Computed values

According to EAM (force field), CoFePt2Ni4 (Pmmm) (+0.8% (001) biaxial strain) has a volume per atom of 12 Å³/atom.

According to PBEsol, Ta3Si5 (P4/mmm) has a volume per atom of 15 Å³/atom.

According to r2SCAN, Hf3Nb3Al2C4 (P3m1) has a volume per atom of 14 Å³/atom.

According to PET-OMAD-S (machine-learned potential), HfZrO4 (P-4m2) ([100] axis strained uniaxially by +1%) has a volume per atom of 11 Å³/atom.